## wurtzite Ga₀.₇₅Sc₀.₂₅N with 8.33% Gd on the cation sublattice, stress-free, one quasi-random Ga32Sc12Gd4N48 cell, uniform polarization reversal through the layered hexagonal structure
PBEsol results
remark: the same calculation in r2SCAN+rVV10 missed its lab check; real films switch at far lower fields
intrinsic switching field from the maximum slope of the energy path, forward: 20.1 MV/cm
backward-switching intrinsic E_c, from the steepest gradient of the energy–polarization path: 19.7 MV/cm

## Sc,Ta-codoped polar orthorhombic ZrO₂ (Pca2₁) with 12.5% Sc and 12.5% Ta on the cation sites, stress-free, one quasi-random Zr24Sc4Ta4O64 cell, uniform polarization reversal through the tetragonal structure
r²SCAN results
remark: the same calculation in r2SCAN+rVV10 missed its lab check; real films switch at far lower fields
intrinsic switching field from the maximum slope of the energy path, forward: 10.9 MV/cm
backward-switching intrinsic E_c, from the steepest gradient of the energy–polarization path: 10.7 MV/cm